Computed values

- In2Ga2P3F3 in R3: PET-MAD-S 1.6 (machine-learned potential) lowest optical phonon at the zone centre (negative if imaginary) 31.33 cm⁻¹